First-principles data

Zr6ZnSb2 (P-62m, no. 189), (10-10) facet, 6.6 Å slab
functional: hybrid DFT (HSE06)
remark: doubtful: it includes the strain energy of another functional's geometry
surface energy: 1.78 J/m²

YRh2B2C (I4/mmm, no. 139), (100) facet, 5.6 Å slab
functional: DFT (PBEsol)
surface energy: 2.23 J/m²

TiWSi (Pnma, no. 62), (100) facet, 10.0 Å slab
functional: DFT-LDA
remark: doubtful: it includes the strain energy of another functional's geometry
surface energy: 3.50 J/m²

SrIr2In2 (I4/mmm), (100) surface, 6.7 Å film
functional: DFT-LDA
remark: doubtful: it includes the strain energy of another functional's geometry
surface energy: 1.36 J/m²

RhCo3Pt2 (P-3m1, no. 164), (10-10) facet, 9.2 Å slab
functional: DFT (PBEsol)
surface energy: 2.38 J/m²

YBiO4 (P2/c, no. 13), (001) facet, 10.9 Å slab
functional: DFT (PBEsol)
surface energy: 1.14 J/m²

Mg2YAg (F-43m), (110) surface, 12.4 Å film
functional: SevenNet-0 (machine-learned potential)
surface energy: 0.58 J/m²

CdSn2As2 (R-3m), (11-20) surface, 4.0 Å film
functional: DFT (PBEsol)
surface energy: 0.55 J/m²

MgZn2S3 (Imm2, no. 44), (010) facet, 17.4 Å slab
functional: DFT (PBEsol)
surface energy: 0.52 J/m²

CaLa2Zn (P4mm), (110) surface, 12.9 Å film
functional: r2SCAN+SOC
surface energy: 0.69 J/m²

Ag8Sn (I4/mmm), (001) surface, 4.1 Å film
functional: DFT-LDA
remark: doubtful: it includes the strain energy of another functional's geometry
surface energy: 1.20 J/m²

Ba2PN3 (P-1, no. 2), (001) facet, 6.3 Å slab
functional: HISS+SOC
remark: doubtful: it includes the strain energy of another functional's geometry
surface energy: 0.73 J/m²

B4NP2As (Cm, no. 8), (010) facet, 7.6 Å slab
functional: TM
remark: doubtful: it includes the strain energy of another functional's geometry
surface energy: 0.43 J/m²

VMnFeGa (F-43m, no. 216), (110) facet, 4.0 Å slab
functional: r2SCAN+rVV10
remark: doubtful: it includes the strain energy of another functional's geometry
surface energy: 1.96 J/m²

InAl3P2Sb2 (P3m1, no. 156), (11-20) facet, 4.2 Å slab
functional: r2SCAN+D3(BJ)+SOC
remark: doubtful: it includes the strain energy of another functional's geometry
surface energy: 0.63 J/m²

Co5GeSi4 (P4/m, no. 83), (110) facet, 13.6 Å slab
functional: BEEF-vdW
remark: doubtful: it includes the strain energy of another functional's geometry
surface energy: 1.18 J/m²